Simulation summary

crystal, symmetry, case, functional, remark, result
bcc Mo(110) / Sc-terminated C15 Al2Sc(111) junction, -, "layers bottom-up, 14:4 surface cells, max. strain 1.9%, close-packed directions parallel", RPBE, the same calculation in r2SCAN missed its lab check; an idealized interface, work of adhesion (between the lower Mo and the upper Al2Sc) 2.63 J/m²
alpha-quartz SiO2, P3221, "B on Si's site next to P on Si's site, in its lowest form at each charge", HSEsol, not checked against measurements, "relaxation volume (charge +1, Fermi level at the valence band top) -27.8 Å³; relaxation volume (charge +1, Fermi level at the conduction band bottom) -11.1 Å³"
"P42/nmc tetragonal Hf0.75Zr0.25O2, Sr on 6.25% of cation sites, compensating O vacancies on 3.12% of O sites", -, "0 GPa, Hf23Zr7Sr2O62 quasirandom supercell, single configuration", r2SCAN meta-GGA, "not checked against measurements; the tetragonal cell is distorted, and is tetragonal only on average", shortest edge of the pseudocubic cell 5.121 Å; middle edge of the pseudocubic cell 5.125 Å; longest edge of the pseudocubic cell 5.171 Å
isolated neutral Na–Xe atom pair, -, "lowest-energy state found, with respect to the isolated atoms", scalar-relativistic Hartree-Fock, not checked against measurements, interaction energy (0.6 Å apart) 683.1 eV; interaction energy (0.7 Å apart) 429.8 eV; interaction energy (0.8 Å apart) 268.7 eV; interaction energy (0.9 Å apart) 169.2 eV; interaction energy (1 Å apart) 110.1 eV; interaction energy (1.1 Å apart) 74.58 eV
elementary step CH3C* → CH3* + C* on NiSi2(111) with Si termination, -, -, r²SCAN+rVV10//rev-vdW-DF2, not checked against measurements, reaction energy (each species adsorbed separately) 0.47 eV
adsorption layer of CHC on the (10-11) facet of epsilon-phase TaN with nitrogen termination, -, in-plane cell area 1.12 nm², RPBE//rev-vdW-DF2, not checked against measurements, "mean formation energy per adsorbate (0.9 per nm², against CH4(g) and H2(g)) 2.59 eV; mean formation energy per adsorbate (2.7 per nm², against CH4(g) and H2(g)) 2.69 eV; mean formation energy per adsorbate (3.6 per nm², against CH4(g) and H2(g)) 2.69 eV; mean formation energy per adsorbate (4.5 per nm², against CH4(g) and H2(g)) 3.14 eV; mean formation energy per adsorbate (5.4 per nm², against CH4(g) and H2(g)) 3.42 eV; mean formation energy per adsorbate (6.3 per nm², against CH4(g) and H2(g)) 3.65 eV"
a free-standing (111) film of 2 cation layers cut from non-polar orthorhombic (Pbcn) ZrO2, -, "indexed on a 5.0 × 5.6 × 5.2 Å cell, bare", r²SCAN+rVV10, not checked against measurements; the Pbcn crystal isn't quite a minimum; it may have no barrier to the lower form; only metastable; the k-mesh can miss a band edge, ionisation energy (mean of both faces) 7.10 eV; electron affinity (mean of both faces) 2.66 eV; computed band gap (counting any surface states) 4.44 eV
Ta, "Im-3m, no. 229", "step along [001] on the (110) surface, non-reconstructed (310) vicinal slab, 1 ML step height, 4.6 Å terrace width", DFT (PBEsol), such dipoles came out smaller than the few measured ones, step dipole moment per period (positive if it lowers the work function) 0.420 D
an isolated pair of neutral Be and Ge atoms, -, "lowest electronic state found, positive if the Ge end is positive", scalar-relativistic r²SCAN, -, dipole moment (0.1 Å apart) -0.56 D; dipole moment (0.125 Å apart) -0.31 D; dipole moment (0.15 Å apart) -0.20 D; dipole moment (0.2 Å apart) -0.30 D; dipole moment (0.25 Å apart) -0.52 D; dipole moment (0.3 Å apart) -0.75 D
clean Ru(0001) surface, -, "intact adsorbed MoF6, coverage = 0.99/nm2", r²SCAN on r²SCAN+rVV10 geometries, "at best metastable, as a reacted form is lower", work function with the adsorbate 6.11 eV
Nb3B3C, "Cmcm, no. 63", "r2SCAN-relaxed structure, c < a < b", r2SCAN meta-GGA, -, mean Fermi velocity 5.77 ×10⁵ m/s
HfCl4 on clean β-Ga2O3(010), -, "coverage 0.73 per nm², reacted: split into HfCl3 (on Ga and O) and Cl (on Ga), 1 Hf-Cl bond opened", RPBE-D3//r²SCAN+rVV10, "not checked against measurements; the surface is metastable, as it has a lower form; other products may be lower", reactive adsorption energy from the gas (negative if exothermic) -3.49 eV
intermediate of the gas-phase ligand exchange Pt(CH3)2(cod) + Si2H6 → PtH(CH3)(cod) + CH3SiH2SiH3, -, "singlet, whose only reacting bonds are the old Pt-C and the new Pt-H; cod: 1,5-cyclooctadiene", ωB97X-D3(BJ), -, Pt-C distance (bond that the reaction breaks) 2.16 Å; Pt-C Mayer bond order (bond that the reaction breaks) 0.81; Si-H distance (bond that the reaction breaks) 2.71 Å; Si-H Mayer bond order (bond that the reaction breaks) 0.04; Pt-H distance (bond that the reaction forms) 1.62 Å; Pt-H Mayer bond order (bond that the reaction forms) 0.75
YZnGa, "P6_3/mmc, no. 194", r²SCAN geometry, r²SCAN+SOC, -, mean Fermi velocity 6.13 ×10⁵ m/s
OH-covered 4H-SiC (0001) face (one OH per topmost silicon atom), -, "surface O atom (bonded to H and Si, and to Mo of the adsorbate; donating an H bond to O; level with the adsorbate-free surface's top heavy atom; one of 2 alike) beside the adsorbed product of the step O-H* + MoO2Cl2 → O-MoO2Cl* + HCl, coverage = 1.02/nm2", r²SCAN ΔSCF on r²SCAN+rVV10 geometries, "its lab check passed, but had no case like this; an idealized termination; the product may have lower forms", "core-level O 1s binding energy (from the vacuum level of the adsorbate-free surface, calibrated to one measured line) 537.19 eV"
amorphous Ga-Zn oxide (Ga:Zn = 2:1), -, "O atom (bonded to 3 Ga at 1.83 to 1.89 Å), defect-free, quenched sample 2", HSE06 on r²SCAN geometries, such values missed their lab check; a learned potential made the glass, quadrupole coupling C_Q of ¹⁷O 5.38 MHz
dissociation step Al(N(CH3)2)Cl2_ads → Al(N(CH3)2)Cl_ads + Cl_ads at the Al-terminated (110) facet of Al3Ta, -, -, RPBE//rev-vdW-DF2, -, activation barrier from the adsorbed reactant 0.43 eV; energy of the transition state relative to the gas-phase reactant -1.09 eV
gas-phase dissociation Mo(CO)3(CNMe) → Mo(CO)3 + CNMe, -, CNMe: methyl isocyanide, PBE0-D3(BJ)//ωB97X-D3(BJ), not checked against measurements, bond dissociation energy at 0 K 1.86 eV
Sn at the coincidence interface of Cu(111) with Si-terminated 3C-SiC(111), -, "most stable site, one solute atom per 0.72 nm², matched at 13:9 surface cells, rotated by 13.9°, SiC strained by -1.4% and -1.4%", r2SCAN meta-GGA, "an idealized interface, with no sites tried inside the SiC", shortest Sn-Si distance from the solute 2.53 Å; shortest Sn-Cu distance from the solute 2.59 Å; shortest Sn-C distance from the solute 3.48 Å; Bader charge of the Sn solute 0.14 e; Hirshfeld magnetic moment of the Sn solute 0.00 μB; Voronoi volume of the Sn solute 13.8 Å³
α-AlF3(01-12) with a single AlF3 ad-unit, -, "reaction AlI2* + F* + SiI4(g) → AlI3* + SiFI3(g) at the added Al atom (originally bonded to 5 F), surface area of 1.92 nm² per cell", ωB97M-V//r²SCAN+rVV10, not checked against measurements; a state may be metastable, reaction energy of the ligand's uptake -0.01 eV
"amorphous Si3N4, surface groups: 4.3 NH2/nm² + 4.3 NH/nm²", -, "reaction N-H* + SiH(NMe2)3 → N-SiH(NMe2)2* + HNMe2 (SiH(NMe2)3 = tris(dimethylamino)silane), 1.16 nm² surface unit cell, gas-phase pressure of 10 Pa", transition-state theory on optB88-vdW//r²SCAN+rVV10, r2SCAN+rVV10 missed its lab check on sticking probabilities; its edge-sharing tetrahedra may be unusually reactive; one patch of a glass that a learned potential made; the adsorbed and transition states count from slightly different forms of the surface; the slab has a lower form, Arrhenius activation energy of the reaction from the adsorbed state (250 °C) 1.21 eV; log10 of the rate constant of the reaction from the adsorbed state in s⁻¹ (250 °C) -0.1
H_i in a-In-Zn-O (In:Zn = 1:1), -, mean over samples, r²SCAN + transition-state theory, "a learned potential made the glass; the activation energy is too high, to judge by measurements", "activation energy of the defect's diffusivity (charge +1, 100 to 400 °C) 1.15 eV"
bare Cu(111) surface, -, "ordered monolayer of the carboxylic acid C12H24O2 (R-COOH → RCOO* + ½ H2, R = undecyl)", BEEF-vdW on rev-vdW-DF2 geometries, this kind of calculation missed its lab check, "packing density with the lowest energy per molecule (out of 3.64, 4.55 and 5.21) 3.64 molecules/nm²"
melt-quenched amorphous InGaZnO4 (quench rate 3 K/ps), -, "Zn atom (neighbours O at 1.89, 1.94, 2.11 and 2.13 Å; nearest metal Ga at 2.73 Å; 3.78 Å from the defect) at an O vacancy (charge +2; the missing O was bonded to 2 Ga and 1 Zn; nearest metals Ga at 1.9 Å, Zn at 1.9 Å, Ga at 2.0 Å, Zn at 3.2 Å and Zn at 3.3 Å)", HSE06 ΔSCF on r²SCAN geometries, "not checked against measurements; a learned potential made the glass; without the cell's charged background, about 0.2 eV higher per unit of positive charge", core-level Zn 2p binding-energy shift (relative to its element's mean in the defect-free film) 0.72 eV